Calculated properties

Formula & Symmetry & Case & Method & Remark & m_e* [m_0] \\
\hline
B2NP & P-4m2, tetragonal & - & r2SCAN & - & 0.31 \\
AlB4N4P & Cm, monoclinic & - & LDA & - & 0.48 \\
Ga4In4S3Se5 & P3m1, trigonal & +4.5% shear strain between [1-100] and [0001] & RPBE+D3 & - & 0.14 \\
theta-Al2O3 & - & +3% shear strain between [010] and [100] & LDA & - & 0.39 \\
AlGaN2 & Pmn21, orthorhombic & -1.5% biaxial strain in the (100) plane & GLLB-SC & - & 0.28 \\
Ca2O6SnTi & Amm2, orthorhombic & - & r2SCAN & - & 1.43 \\
rocksalt ILi & - & - & r2SCAN & doubtful & 0.56 \\
GeNa2O3 & Cmc21, orthorhombic & at 5 GPa & AM05 & - & 0.43 \\
Ge2N8Si3Sn & C2, monoclinic & - & PBE+D3(BJ) & - & 0.33 \\
Mg4SSe2Te & Cm, monoclinic & - & r2SCAN & - & 0.23 \\
Ga3In9S5Se6Te & P31m, trigonal & -2% biaxial strain in the (0001) plane & PBEsol+D3(BJ) & - & 0.12 \\
Ag2LiCl2Br & P3m1 & +1.5% biaxial strain in the (0001) plane & PBE & - & 0.31 \\